Calculations on BaAg2Te2 (Pnma) with r²SCAN+rVV10 yield a DOS effective mass of electrons m_de of 0.66 m0, an effective electron mass m_n* in the direction of lowest mass of 0.21 m0, a largest principal value of the conduction-band effective mass tensor of 1.33 m0, an energy separation to the next conduction band at the CBM of 0.33 eV, a hole DOS mass of 0.73 m0 and a lowest hole effective mass in any crystal direction of 0.22 m0.